Simulation summary

Ta7Cr (I4/mmm) by PBEsol+DMFT => largest paramagnetic-state d-shell local moment at long times 0.604 μB, maximum equal-time d-shell moment 2.101 μB, quasiparticle mass enhancement factor m*/m$_{b}$ 1.114
Nb2Co7 (C2/m), -1.6% biaxial strain in the (100) plane by PBEsol+DMFT => largest paramagnetic-state d-shell local moment at long times 0.398 μB, maximum equal-time d-shell moment 1.745 μB, quasiparticle mass enhancement factor m*/m$_{b}$ 1.575
TiZrCN (R3m) by PBEsol+DMFT => largest paramagnetic-state d-shell local moment at long times 0.039 μB, maximum equal-time d-shell moment 1.471 μB, quasiparticle mass enhancement factor m*/m$_{b}$ 1.079
tetragonal FeRhCaP$_{2}$ (I$\bar{4}$m2) by PBEsol+DMFT => largest paramagnetic-state d-shell local moment at long times 0.414 μB, maximum equal-time d-shell moment 1.740 μB, quasiparticle mass enhancement factor m*/m$_{b}$ 1.351
rhombohedral CrMo$_{2}$Zr$_{2}$C$_{5}$ (R3m), uniaxially strained by +2% along [0001] by PBEsol+DMFT => largest paramagnetic-state d-shell local moment at long times 1.634 μB, maximum equal-time d-shell moment 2.407 μB
cubic InCu$_{4}$Pd (F$\bar{4}$3m) by PBEsol+DMFT => largest paramagnetic-state d-shell local moment at long times 0.013 μB, maximum equal-time d-shell moment 0.615 μB, quasiparticle mass enhancement factor m*/m$_{b}$ 1.004
orthorhombic CuCo$_{5}$Ag$_{2}$ (Cmmm) by PBEsol+DMFT => largest paramagnetic-state d-shell local moment at long times 1.240 μB, maximum equal-time d-shell moment 1.725 μB, quasiparticle mass enhancement factor m*/m$_{b}$ 3.649
tetragonal Cu$_{4}$Co$_{4}$Ru (I4/mmm) by PBEsol+DMFT => largest paramagnetic-state d-shell local moment at long times 1.017 μB, maximum equal-time d-shell moment 1.666 μB, quasiparticle mass enhancement factor m*/m$_{b}$ 2.374
ZrMo2C2 (Immm) by PBEsol+DMFT => largest paramagnetic-state d-shell local moment at long times 0.084 μB, maximum equal-time d-shell moment 1.736 μB, quasiparticle mass enhancement factor m*/m$_{b}$ 1.083
tetragonal Ni$_{3}$PdFe$_{2}$Re$_{4}$ (P4mm) by PBEsol+DMFT => largest paramagnetic-state d-shell local moment at long times 1.646 μB, maximum equal-time d-shell moment 2.208 μB
tetragonal InRu$_{2}$Y$_{3}$ (P4/mmm), uniaxially strained by +1% along [100] by PBEsol+DMFT => largest paramagnetic-state d-shell local moment at long times 0.068 μB, maximum equal-time d-shell moment 1.458 μB, quasiparticle mass enhancement factor m*/m$_{b}$ 1.080
tetragonal Ni$_{3}$CoY$_{2}$Si$_{4}$ (P$\bar{4}$m2), ε$_{biax}$ = +1% in the (100) plane by PBEsol+DMFT => largest paramagnetic-state d-shell local moment at long times 0.343 μB, maximum equal-time d-shell moment 1.424 μB, quasiparticle mass enhancement factor m*/m$_{b}$ 1.293
Co5Zn3 (Cmmm) by PBEsol+DMFT => largest paramagnetic-state d-shell local moment at long times 1.125 μB, maximum equal-time d-shell moment 1.659 μB, quasiparticle mass enhancement factor m*/m$_{b}$ 2.941
BaRuSbO6 (P312) by PBEsol+DMFT => largest paramagnetic-state d-shell local moment at long times 2.416 μB, maximum equal-time d-shell moment 2.725 μB
tetragonal Zn$_{2}$Co$_{5}$Fe (I4/mmm) by PBEsol+DMFT => largest paramagnetic-state d-shell local moment at long times 2.262 μB, maximum equal-time d-shell moment 2.577 μB
rhombohedral RhLa$_{2}$CaO$_{6}$ (R$\bar{3}$) by PBEsol+DMFT => largest paramagnetic-state d-shell local moment at long times 0.805 μB, maximum equal-time d-shell moment 1.403 μB